DFT results

Nb4InO6 (No. 123) by r2SCAN → current spin polarization P (majority minus minority) 0.00 %, smallest principal plasma frequency 3.35 eV, largest plasma energy ħω_p along any direction 3.37 eV, ρ0λ 20.6 10⁻¹⁶ Ω m², resistivity times electron mean free path along the axis where the product is smallest 20.0 10⁻¹⁶ Ω m², resistivity × electron MFP, worst axis 20.9 10⁻¹⁶ Ω m²
BiSn2O6 (P42/mnm) by r2SCAN → current spin polarization P (majority minus minority) 0.00 %, smallest principal plasma frequency 1.12 eV, largest plasma energy ħω_p along any direction 2.54 eV, ρ0λ 34.8 10⁻¹⁶ Ω m², resistivity times electron mean free path along the axis where the product is smallest 25.5 10⁻¹⁶ Ω m², resistivity × electron MFP, worst axis 130.9 10⁻¹⁶ Ω m²
Zr5Te4 (No. 87) by r2SCAN → current spin polarization P (majority minus minority) 0.00 %, smallest principal plasma frequency 2.37 eV, largest plasma energy ħω_p along any direction 2.50 eV, ρ0λ 25.7 10⁻¹⁶ Ω m², resistivity times electron mean free path along the axis where the product is smallest 25.0 10⁻¹⁶ Ω m², resistivity × electron MFP, worst axis 27.1 10⁻¹⁶ Ω m²
Ga3Ti (No. 221) by r2SCAN → current spin polarization P (majority minus minority) 0.00 %, smallest principal plasma frequency 6.80 eV, largest plasma energy ħω_p along any direction 6.80 eV, ρ0λ 8.5 10⁻¹⁶ Ω m², resistivity times electron mean free path along the axis where the product is smallest 8.5 10⁻¹⁶ Ω m², resistivity × electron MFP, worst axis 8.5 10⁻¹⁶ Ω m²
mitrofanovite Pt3Te4 by r2SCAN → current spin polarization P (majority minus minority) 0.00 %, smallest principal plasma frequency 3.36 eV, largest plasma energy ħω_p along any direction 5.31 eV, ρ0λ 18.5 10⁻¹⁶ Ω m², resistivity times electron mean free path along the axis where the product is smallest 14.8 10⁻¹⁶ Ω m², resistivity × electron MFP, worst axis 36.2 10⁻¹⁶ Ω m²
Hf2B3 (Cmcm) by r2SCAN+rVV10 → current spin polarization P (majority minus minority) 0.00 %, rms electron velocity at the Fermi level 6.03 10⁵ m/s, smallest principal plasma frequency 3.81 eV, ρ0λ 16.8 10⁻¹⁶ Ω m², resistivity times electron mean free path along the axis where the product is smallest 11.6 10⁻¹⁶ Ω m², resistivity × electron MFP, worst axis 22.5 10⁻¹⁶ Ω m²
LaMgSb2 (Pbcm) by r2SCAN → current spin polarization P (majority minus minority) 0.00 %, smallest principal plasma frequency 0.82 eV, ħω_p,max (r2SCAN) 5.01 eV, ρ0λ 50.1 10⁻¹⁶ Ω m², resistivity times electron mean free path along the axis where the product is smallest 21.0 10⁻¹⁶ Ω m², resistivity × electron MFP, worst axis 279.6 10⁻¹⁶ Ω m²
Ag2HgCd2 (I4/mmm) by r2SCAN+rVV10 → current spin polarization P (majority minus minority) 0.00 %, rms electron velocity at the Fermi level 14.23 10⁵ m/s, smallest principal plasma frequency 7.99 eV, ρ0λ 11.1 10⁻¹⁶ Ω m², resistivity times electron mean free path along the axis where the product is smallest 11.0 10⁻¹⁶ Ω m², resistivity × electron MFP, worst axis 11.5 10⁻¹⁶ Ω m²
CoMoB (No. 62) by r2SCAN → current spin polarization P (majority minus minority) 0.00 %, smallest principal plasma frequency 1.69 eV, largest plasma energy ħω_p along any direction 2.27 eV, ρ0λ 35.6 10⁻¹⁶ Ω m², resistivity times electron mean free path along the axis where the product is smallest 26.3 10⁻¹⁶ Ω m², resistivity × electron MFP, worst axis 44.2 10⁻¹⁶ Ω m²
Pd5Ti4Sb5 (No. 82) by r2SCAN → current spin polarization P (majority minus minority) 0.00 %, smallest principal plasma frequency 1.16 eV, largest plasma energy ħω_p along any direction 1.59 eV, ρ0λ 45.1 10⁻¹⁶ Ω m², resistivity times electron mean free path along the axis where the product is smallest 31.5 10⁻¹⁶ Ω m², resistivity × electron MFP, worst axis 57.7 10⁻¹⁶ Ω m²
KHg2F6 (R32) by r2SCAN → current spin polarization P (majority minus minority) 0.00 %, smallest principal plasma frequency 2.78 eV, largest plasma energy ħω_p along any direction 2.78 eV, ρ0λ 28.5 10⁻¹⁶ Ω m², resistivity times electron mean free path along the axis where the product is smallest 28.5 10⁻¹⁶ Ω m², resistivity × electron MFP, worst axis 28.6 10⁻¹⁶ Ω m²
Al9Rh3Lu2 (No. 63) by r2SCAN → current spin polarization P (majority minus minority) 0.00 %, smallest principal plasma frequency 2.45 eV, largest plasma energy ħω_p along any direction 3.87 eV, ρ0λ 22.0 10⁻¹⁶ Ω m², resistivity times electron mean free path along the axis where the product is smallest 17.2 10⁻¹⁶ Ω m², resistivity × electron MFP, worst axis 38.8 10⁻¹⁶ Ω m²
Al3Zn5Ag3 (No. 160) by r2SCAN → current spin polarization P (majority minus minority) 0.00 %, smallest principal plasma frequency 6.39 eV, largest plasma energy ħω_p along any direction 6.88 eV, ρ0λ 12.5 10⁻¹⁶ Ω m², resistivity times electron mean free path along the axis where the product is smallest 12.5 10⁻¹⁶ Ω m², resistivity × electron MFP, worst axis 12.5 10⁻¹⁶ Ω m²
AlB2-type tantalum diboride by r2SCAN → current spin polarization P (majority minus minority) 0.00 %, smallest principal plasma frequency 9.35 eV, largest plasma energy ħω_p along any direction 9.64 eV, ρ0λ 5.8 10⁻¹⁶ Ω m², resistivity times electron mean free path along the axis where the product is smallest 5.6 10⁻¹⁶ Ω m², resistivity × electron MFP, worst axis 5.9 10⁻¹⁶ Ω m²
Pd2Rh2Ba5Ge4H5F (No. 119) by r2SCAN → current spin polarization P (majority minus minority) 0.00 %, smallest principal plasma frequency 0.04 eV, largest plasma energy ħω_p along any direction 3.21 eV, ρ0λ 29.4 10⁻¹⁶ Ω m², resistivity times electron mean free path along the axis where the product is smallest 19.6 10⁻¹⁶ Ω m², rms electron velocity at the Fermi level 3.66 10⁵ m/s
Bi2Mg2K (No. 139) by r2SCAN+rVV10 → current spin polarization P (majority minus minority) 0.00 %, rms electron velocity at the Fermi level 4.13 10⁵ m/s, smallest principal plasma frequency 2.13 eV, ρ0λ 27.7 10⁻¹⁶ Ω m², resistivity times electron mean free path along the axis where the product is smallest 14.5 10⁻¹⁶ Ω m², resistivity × electron MFP, worst axis 50.7 10⁻¹⁶ Ω m²
SnCdAg4 (No. 216) by r2SCAN → current spin polarization P (majority minus minority) 0.00 %, smallest principal plasma frequency 5.77 eV, largest plasma energy ħω_p along any direction 5.77 eV, ρ0λ 17.6 10⁻¹⁶ Ω m², resistivity times electron mean free path along the axis where the product is smallest 17.6 10⁻¹⁶ Ω m², resistivity × electron MFP, worst axis 17.6 10⁻¹⁶ Ω m²
MnReTaB2 (No. 127) by r2SCAN → current spin polarization P (majority minus minority) 0.00 %, smallest principal plasma frequency 1.72 eV, largest plasma energy ħω_p along any direction 2.83 eV, ρ0λ 24.7 10⁻¹⁶ Ω m², resistivity times electron mean free path along the axis where the product is smallest 20.0 10⁻¹⁶ Ω m², resistivity × electron MFP, worst axis 45.7 10⁻¹⁶ Ω m²
Zn2AuLi (No. 225) by r2SCAN → current spin polarization P (majority minus minority) 0.00 %, smallest principal plasma frequency 8.98 eV, largest plasma energy ħω_p along any direction 8.98 eV, ρ0λ 8.5 10⁻¹⁶ Ω m², resistivity times electron mean free path along the axis where the product is smallest 8.5 10⁻¹⁶ Ω m², resistivity × electron MFP, worst axis 8.5 10⁻¹⁶ Ω m²
SnAu2Sb (No. 187) by r2SCAN → current spin polarization P (majority minus minority) 0.00 %, smallest principal plasma frequency 6.06 eV, largest plasma energy ħω_p along any direction 6.89 eV, ρ0λ 11.9 10⁻¹⁶ Ω m², resistivity times electron mean free path along the axis where the product is smallest 11.3 10⁻¹⁶ Ω m², resistivity × electron MFP, worst axis 13.3 10⁻¹⁶ Ω m²
GaZn2Cu3 (No. 51) by r2SCAN → current spin polarization P (majority minus minority) 0.00 %, smallest principal plasma frequency 7.74 eV, largest plasma energy ħω_p along any direction 8.72 eV, ρ0λ 8.9 10⁻¹⁶ Ω m², resistivity times electron mean free path along the axis where the product is smallest 8.0 10⁻¹⁶ Ω m², resistivity × electron MFP, worst axis 9.7 10⁻¹⁶ Ω m²
CdHg4Sr (No. 174) by r2SCAN → current spin polarization P (majority minus minority) 0.00 %, smallest principal plasma frequency 3.58 eV, largest plasma energy ħω_p along any direction 5.57 eV, ρ0λ 20.2 10⁻¹⁶ Ω m², resistivity times electron mean free path along the axis where the product is smallest 12.9 10⁻¹⁶ Ω m², resistivity × electron MFP, worst axis 28.1 10⁻¹⁶ Ω m²
InNi4Pa5 (No. 83) by r2SCAN → current spin polarization P (majority minus minority) 0.00 %, smallest principal plasma frequency 2.28 eV, largest plasma energy ħω_p along any direction 3.91 eV, ρ0λ 16.3 10⁻¹⁶ Ω m², resistivity times electron mean free path along the axis where the product is smallest 10.2 10⁻¹⁶ Ω m², resistivity × electron MFP, worst axis 23.2 10⁻¹⁶ Ω m²
V5PS3 (No. 8) by r2SCAN → current spin polarization P (majority minus minority) 0.00 %, smallest principal plasma frequency 1.39 eV, largest plasma energy ħω_p along any direction 2.18 eV, ρ0λ 31.7 10⁻¹⁶ Ω m², resistivity times electron mean free path along the axis where the product is smallest 21.3 10⁻¹⁶ Ω m², resistivity × electron MFP, worst axis 50.0 10⁻¹⁶ Ω m²